Relaxed structures from a DFT study of P on Se's site in free-standing monolayer WSe2 (2H) under 2% biaxial compression

They can include metastable forms and reference structures, such as a clean host or a free molecule. Learned potentials proposed many of the starting structures, and made any amorphous part.

A slab (PSe71W36, charge -1), relaxed in r2SCAN+rVV10:
108
Lattice="19.3992 0 0 -9.6996 16.8002 0 0 0 19" pbc="T T F"
Se 0 1.866 7.763
Se 3.242 1.861 7.823
Se 6.471 1.864 7.848
Se 12.929 1.863 7.849
Se 16.158 1.86 7.823
Se -1.615 4.677 7.823
Se 1.616 4.677 7.823
Se 4.853 4.668 7.844
Se 14.547 4.667 7.844
Se -3.233 7.471 7.848
Se 0.001 7.477 7.84
Se 3.234 7.471 7.848
Se -6.462 13.064 7.849
Se 6.462 13.064 7.849
Se 9.7 13.064 7.845
Se -8.073 15.863 7.824
Se -4.841 15.861 7.84
Se 4.841 15.861 7.841
Se 8.074 15.862 7.824
Se 9.7 1.865 7.858
Se 8.085 4.666 7.858
Se 11.316 4.666 7.858
Se 6.467 7.468 7.858
Se 9.7 7.467 7.861
Se 12.933 7.468 7.858
Se -4.849 10.267 7.858
Se -1.616 10.27 7.856
Se 1.617 10.271 7.856
Se 4.849 10.267 7.858
Se 8.082 10.266 7.858
Se 11.317 10.266 7.858
Se -3.229 13.065 7.856
Se 0 13.066 7.859
Se 3.23 13.065 7.856
Se -1.613 15.864 7.855
Se 1.613 15.864 7.856
W 0.001 0.037 9.493
W 3.236 -0.001 9.515
W 9.7 -0.001 9.546
W -1.584 2.781 9.494
W 1.584 2.781 9.493
W 4.845 2.798 9.525
W 8.081 2.798 9.544
W 11.319 2.797 9.544
W 14.555 2.797 9.526
W -3.229 5.596 9.526
W 0 5.602 9.515
W 3.229 5.596 9.525
W 6.464 5.598 9.541
W 9.7 5.599 9.548
W 12.936 5.598 9.542
W -4.846 8.399 9.544
W -1.614 8.4 9.538
W 1.615 8.4 9.538
W 4.847 8.399 9.544
W 8.083 8.401 9.548
W 11.318 8.401 9.548
W -6.465 11.203 9.544
W -3.232 11.2 9.546
W 0 11.2 9.547
W 3.233 11.201 9.546
W 6.466 11.203 9.545
W 9.7 11.204 9.542
W -8.083 14.006 9.526
W -4.848 14.002 9.538
W -1.616 14 9.547
W 1.617 14 9.547
W 4.849 14.001 9.538
W 8.084 14.005 9.526
W -3.234 16.798 9.538
W 3.234 16.798 9.538
W 6.465 16.798 9.515
P 0 1.867 11.092
Se 3.196 1.87 11.197
Se 6.452 1.866 11.225
Se 9.7 1.867 11.233
Se 12.948 1.866 11.225
Se 16.204 1.869 11.198
Se -1.6 4.632 11.198
Se 1.6 4.632 11.197
Se 4.836 4.659 11.218
Se 8.079 4.664 11.233
Se 11.322 4.664 11.233
Se 14.564 4.658 11.219
Se -3.225 7.453 11.225
Se 0.001 7.452 11.22
Se 3.226 7.454 11.225
Se 6.463 7.463 11.233
Se 9.7 7.466 11.237
Se 12.938 7.463 11.233
Se -4.849 10.266 11.233
Se -1.616 10.262 11.233
Se 1.617 10.262 11.233
Se 4.85 10.266 11.234
Se 8.084 10.272 11.234
Se 11.316 10.272 11.233
Se -6.473 13.08 11.225
Se -3.237 13.069 11.233
Se 0 13.066 11.236
Se 3.237 13.069 11.233
Se 6.474 13.079 11.225
Se 9.7 13.083 11.219
Se -8.103 15.899 11.197
Se -4.862 15.874 11.22
Se -1.621 15.869 11.233
Se 1.62 15.868 11.233
Se 4.862 15.873 11.22
Se 8.105 15.898 11.198

A slab (PSe71W36, charge -1), relaxed in HSE06:
108
Lattice="19.3288 0 0 -9.6644 16.7392 0 0 0 19" pbc="T T F"
Se 0 1.86 7.77
Se 3.23 1.854 7.826
Se 16.099 1.853 7.826
Se -1.609 4.66 7.826
Se 1.61 4.661 7.826
Se 4.835 4.651 7.847
Se 14.495 4.65 7.847
Se 0 7.449 7.843
Se 9.665 13.017 7.847
Se -8.043 15.805 7.826
Se -4.824 15.805 7.843
Se 4.824 15.804 7.843
Se 8.044 15.804 7.826
Se 6.446 1.858 7.851
Se 9.664 1.859 7.859
Se 12.883 1.857 7.851
Se 8.055 4.649 7.859
Se 11.275 4.649 7.859
Se -3.221 7.443 7.851
Se 3.222 7.444 7.851
Se 6.443 7.441 7.859
Se 9.665 7.44 7.862
Se 12.886 7.44 7.859
Se -4.832 10.23 7.859
Se -1.61 10.233 7.856
Se 1.611 10.233 7.856
Se 4.832 10.23 7.859
Se 8.053 10.229 7.859
Se 11.276 10.229 7.859
Se -6.439 13.017 7.851
Se -3.219 13.018 7.856
Se 0 13.019 7.859
Se 3.218 13.018 7.856
Se 6.44 13.017 7.851
Se -1.608 15.807 7.856
Se 1.607 15.807 7.856
W 0 0.034 9.492
W 3.224 0 9.514
W 9.664 -0.001 9.543
W 16.106 -0.001 9.514
W -1.582 2.773 9.492
W 1.582 2.773 9.492
W 4.827 2.788 9.525
W 8.052 2.788 9.542
W 11.277 2.787 9.542
W 14.502 2.787 9.525
W -3.217 5.576 9.525
W 0 5.582 9.514
W 3.217 5.576 9.525
W 6.44 5.578 9.54
W 9.665 5.578 9.545
W 12.889 5.578 9.54
W -4.829 8.369 9.542
W -1.609 8.37 9.536
W 1.609 8.37 9.536
W 4.83 8.369 9.542
W 8.053 8.37 9.545
W 11.277 8.37 9.545
W -6.442 11.162 9.542
W -3.221 11.16 9.543
W 0 11.16 9.543
W 3.221 11.16 9.543
W 6.442 11.162 9.542
W 9.664 11.163 9.54
W -1.61 13.949 9.543
W 1.61 13.949 9.543
W -8.055 13.955 9.525
W -4.831 13.951 9.536
W 4.831 13.95 9.536
W 8.055 13.955 9.525
W -3.222 16.738 9.536
W 3.222 16.737 9.536
P 0 1.86 11.091
Se 3.183 1.863 11.194
Se 6.428 1.86 11.219
Se 9.664 1.86 11.227
Se 12.9 1.859 11.219
Se 16.146 1.862 11.194
Se -1.594 4.615 11.194
Se 1.594 4.615 11.194
Se 4.819 4.642 11.214
Se 8.049 4.648 11.227
Se 11.28 4.647 11.227
Se 14.511 4.641 11.214
Se -3.214 7.427 11.219
Se 0 7.426 11.214
Se 3.214 7.427 11.219
Se 6.439 7.437 11.227
Se 9.665 7.439 11.23
Se 12.891 7.437 11.227
Se -4.832 10.229 11.227
Se -1.61 10.225 11.226
Se 1.611 10.225 11.226
Se 4.832 10.23 11.227
Se 8.054 10.235 11.227
Se 11.275 10.235 11.227
Se -6.45 13.032 11.219
Se -3.225 13.022 11.226
Se 0 13.019 11.228
Se 3.225 13.022 11.226
Se 6.45 13.032 11.219
Se 9.665 13.035 11.214
Se -8.075 15.842 11.193
Se -4.844 15.816 11.214
Se -1.615 15.811 11.226
Se 1.614 15.811 11.226
Se 4.844 15.816 11.214
Se 8.076 15.842 11.193

A slab (PSe71W36, charge -2, net moment 1 μB), relaxed in r2SCAN+rVV10:
108
Lattice="19.3992 0 0 -9.6996 16.8002 0 0 0 19" pbc="T T F"
Se 0.001 1.868 7.766
Se 3.245 1.86 7.817
Se 6.466 1.86 7.83
Se 12.932 1.86 7.832
Se 16.154 1.86 7.82
Se -1.615 4.678 7.82
Se 1.615 4.678 7.819
Se 4.853 4.671 7.838
Se 14.548 4.672 7.837
Se -3.238 7.469 7.833
Se 0.001 7.479 7.837
Se 3.238 7.469 7.834
Se 6.461 7.466 7.844
Se 12.939 7.465 7.842
Se -4.848 10.27 7.849
Se -1.617 10.269 7.849
Se 1.619 10.27 7.849
Se 4.85 10.272 7.847
Se 11.316 10.27 7.849
Se -6.458 13.062 7.835
Se -3.235 13.062 7.842
Se 3.236 13.062 7.84
Se 6.457 13.063 7.834
Se 9.7 13.066 7.84
Se -8.072 15.862 7.822
Se -4.84 15.866 7.832
Se -1.613 15.869 7.847
Se 1.613 15.869 7.846
Se 4.842 15.865 7.835
Se 8.073 15.862 7.822
Se 9.7 1.869 7.852
Se 8.083 4.665 7.851
Se 11.318 4.666 7.851
Se 9.701 7.472 7.863
Se 8.082 10.27 7.85
Se 0.001 13.072 7.86
W 0.002 0.035 9.492
W 3.238 -0.001 9.51
W 6.469 0.005 9.531
W 9.7 0.001 9.538
W 12.929 0.002 9.532
W -1.589 2.784 9.492
W 1.591 2.785 9.492
W 4.852 2.793 9.52
W 8.064 2.793 9.537
W 11.335 2.794 9.537
W 14.546 2.795 9.521
W -3.227 5.603 9.521
W 0 5.604 9.511
W 3.227 5.6 9.52
W 6.465 5.601 9.534
W 9.7 5.594 9.54
W 12.937 5.601 9.535
W -4.845 8.393 9.537
W -1.628 8.397 9.531
W 1.629 8.398 9.531
W 4.844 8.396 9.537
W 8.068 8.405 9.541
W 11.335 8.404 9.541
W -6.468 11.206 9.537
W -3.231 11.201 9.538
W 0.001 11.196 9.539
W 3.234 11.203 9.539
W 6.467 11.209 9.538
W 9.7 11.204 9.536
W -8.071 14.002 9.521
W -4.849 13.999 9.531
W -1.63 14.004 9.539
W 1.633 14.004 9.539
W 4.848 13.996 9.532
W 8.072 14 9.522
W 6.463 16.798 9.512
P -0.001 1.869 11.086
Se 3.202 1.869 11.195
Se 6.448 1.862 11.23
Se 9.7 1.87 11.224
Se 12.949 1.862 11.229
Se 16.198 1.87 11.194
Se -1.6 4.637 11.194
Se 1.601 4.636 11.195
Se 4.838 4.662 11.213
Se 8.077 4.663 11.225
Se 11.323 4.664 11.225
Se 14.562 4.664 11.215
Se -3.231 7.453 11.228
Se 0.001 7.457 11.213
Se 3.23 7.452 11.227
Se 6.457 7.462 11.232
Se 9.701 7.472 11.22
Se 12.943 7.461 11.234
Se -4.849 10.27 11.228
Se -1.617 10.262 11.225
Se 1.618 10.262 11.225
Se 4.85 10.272 11.23
Se 8.084 10.275 11.227
Se 11.315 10.275 11.228
Se -6.468 13.076 11.226
Se -3.241 13.066 11.231
Se 0.001 13.072 11.219
Se 3.242 13.066 11.234
Se 6.467 13.077 11.228
Se 9.701 13.083 11.213
Se -8.1 15.897 11.192
Se -4.859 15.878 11.217
Se -1.619 15.873 11.226
Se 1.619 15.872 11.228
Se 4.86 15.876 11.216
Se 8.103 15.896 11.193

A slab (PSe71W36, net moment 1 μB), relaxed in rev-vdW-DF2:
108
Lattice="19.4298 0 0 -9.7149 16.8267 0 0 0 19" pbc="T T F"
Se 0.001 1.867 7.747
Se 3.243 1.866 7.816
Se 6.482 1.867 7.83
Se 9.714 1.868 7.84
Se 12.947 1.867 7.829
Se 16.188 1.865 7.815
Se -1.622 4.686 7.802
Se 1.622 4.687 7.801
Se 4.861 4.675 7.83
Se 8.096 4.673 7.84
Se 11.334 4.673 7.84
Se 14.569 4.674 7.831
Se -3.239 7.485 7.83
Se 0 7.486 7.829
Se 3.239 7.485 7.83
Se 6.479 7.48 7.838
Se 9.715 7.477 7.842
Se 12.952 7.48 7.838
Se -4.857 10.283 7.84
Se -1.62 10.287 7.835
Se 1.62 10.288 7.834
Se 4.857 10.283 7.839
Se 8.094 10.282 7.839
Se 11.336 10.282 7.839
Se -6.474 13.087 7.834
Se -3.235 13.086 7.837
Se 0 13.086 7.839
Se 3.235 13.087 7.836
Se 6.474 13.087 7.833
Se 9.716 13.081 7.826
Se -8.087 15.887 7.812
Se -4.848 15.887 7.824
Se -1.619 15.89 7.838
Se 1.617 15.891 7.838
Se 4.849 15.887 7.824
Se 8.088 15.887 7.811
W 0.001 0.039 9.501
W 6.473 0.002 9.539
W 12.956 0.001 9.539
W -1.575 2.796 9.494
W 1.574 2.798 9.495
W 4.859 2.8 9.529
W 8.094 2.802 9.544
W 11.335 2.802 9.544
W 14.571 2.798 9.529
W -3.231 5.608 9.527
W 0 5.596 9.515
W 3.232 5.608 9.527
W 6.474 5.61 9.541
W 9.715 5.606 9.547
W 12.956 5.61 9.542
W -4.856 8.41 9.543
W -1.62 8.417 9.537
W 1.62 8.418 9.537
W 4.856 8.41 9.543
W 8.096 8.414 9.546
W 11.334 8.414 9.547
W -6.475 11.221 9.544
W -3.238 11.219 9.545
W 0 11.215 9.544
W 3.238 11.22 9.544
W 6.475 11.221 9.543
W 9.714 11.219 9.542
W -4.855 14.024 9.539
W -1.618 14.021 9.545
W 1.618 14.022 9.545
W 4.855 14.024 9.538
W 8.103 14.026 9.529
W 11.327 14.026 9.529
W -6.473 16.819 9.52
W -0.001 16.825 9.545
W 6.475 16.819 9.519
P 0.001 1.864 11.121
Se 3.198 1.875 11.211
Se 6.465 1.87 11.247
Se 12.964 1.869 11.247
Se 16.233 1.874 11.212
Se -1.604 4.643 11.222
Se 1.604 4.645 11.222
Se 4.846 4.668 11.236
Se 14.585 4.667 11.236
Se -3.231 7.469 11.244
Se 0 7.462 11.231
Se 3.231 7.47 11.243
Se -4.857 10.282 11.249
Se 1.62 10.281 11.25
Se 4.857 10.283 11.249
Se 8.095 10.287 11.25
Se -6.484 13.099 11.243
Se 3.24 13.09 11.25
Se 6.484 13.1 11.242
Se 9.715 13.097 11.242
Se -8.116 15.92 11.221
Se -4.867 15.898 11.242
Se -1.624 15.893 11.249
Se 1.623 15.893 11.249
Se 4.867 15.897 11.241
Se 8.116 15.918 11.221
Se 9.715 1.869 11.251
Se 8.091 4.673 11.25
Se 11.339 4.672 11.25
Se 6.474 7.477 11.251
Se 9.715 7.477 11.253
Se 12.956 7.477 11.251
Se -1.619 10.28 11.25
Se 11.334 10.287 11.25
Se -3.24 13.089 11.251
Se 0 13.085 11.251

A slab (PSe71W36, charge -1), relaxed in rev-vdW-DF2:
108
Lattice="19.4298 0 0 -9.7149 16.8267 0 0 0 19" pbc="T T F"
Se 0 1.87 7.747
Se 3.247 1.864 7.806
Se 6.481 1.867 7.831
Se 9.715 1.869 7.841
Se 12.949 1.867 7.832
Se 16.183 1.863 7.806
Se -1.618 4.684 7.806
Se 1.618 4.684 7.806
Se 4.86 4.676 7.827
Se 8.097 4.674 7.841
Se 11.333 4.673 7.841
Se 14.57 4.675 7.828
Se -3.238 7.483 7.832
Se 0 7.489 7.824
Se 3.239 7.484 7.832
Se 6.477 7.48 7.841
Se 9.715 7.479 7.844
Se 12.953 7.48 7.841
Se -4.857 10.283 7.841
Se -1.619 10.287 7.839
Se 1.619 10.287 7.839
Se 4.857 10.284 7.841
Se 8.095 10.282 7.841
Se 11.335 10.283 7.841
Se -6.472 13.085 7.832
Se -3.235 13.085 7.839
Se 0 13.087 7.842
Se 3.235 13.086 7.839
Se 6.472 13.085 7.832
Se 9.715 13.085 7.828
Se -8.086 15.888 7.807
Se -4.849 15.887 7.823
Se -1.616 15.89 7.839
Se 1.615 15.889 7.839
Se 4.848 15.886 7.824
Se 8.086 15.887 7.807
W 0 0.037 9.493
W 3.241 0 9.515
W 9.714 -0.001 9.546
W 16.189 -0.002 9.515
W -1.587 2.785 9.494
W 1.587 2.786 9.493
W 4.852 2.803 9.525
W 8.094 2.802 9.544
W 11.336 2.802 9.544
W 14.577 2.802 9.526
W -3.234 5.605 9.526
W 0 5.611 9.515
W 3.234 5.605 9.525
W 6.474 5.607 9.541
W 9.715 5.608 9.548
W 12.956 5.607 9.542
W -4.854 8.413 9.544
W -1.617 8.413 9.538
W 1.617 8.414 9.538
W 4.855 8.413 9.544
W 8.095 8.414 9.548
W 11.335 8.414 9.548
W -6.475 11.221 9.544
W -3.237 11.218 9.546
W 0 11.218 9.547
W 3.238 11.218 9.546
W 6.476 11.221 9.545
W 9.714 11.222 9.542
W -8.096 14.028 9.526
W -4.856 14.024 9.538
W -1.619 14.022 9.546
W 1.619 14.022 9.547
W 4.856 14.024 9.538
W 8.096 14.028 9.526
W -3.239 16.825 9.538
W 3.239 16.824 9.538
P 0 1.87 11.108
Se 3.2 1.873 11.214
Se 6.461 1.869 11.241
Se 12.968 1.869 11.242
Se 16.229 1.872 11.215
Se -1.603 4.64 11.215
Se 1.603 4.64 11.214
Se 4.844 4.666 11.235
Se 8.091 4.672 11.25
Se 11.339 4.672 11.25
Se 14.586 4.666 11.235
Se -3.231 7.465 11.242
Se 0 7.464 11.237
Se 3.231 7.466 11.241
Se 6.472 7.475 11.25
Se 12.958 7.475 11.25
Se -1.619 10.278 11.25
Se 1.619 10.278 11.25
Se -6.483 13.101 11.242
Se -3.242 13.09 11.25
Se 6.484 13.1 11.242
Se 9.715 13.104 11.236
Se -8.117 15.924 11.214
Se -4.87 15.899 11.237
Se -1.624 15.894 11.25
Se 1.623 15.894 11.25
Se 4.87 15.899 11.237
Se 8.118 15.924 11.214
Se 9.715 1.87 11.25
Se 9.715 7.479 11.254
Se -4.857 10.283 11.25
Se 4.857 10.283 11.251
Se 8.096 10.288 11.251
Se 11.334 10.289 11.25
Se 0 13.087 11.253
Se 3.242 13.09 11.25
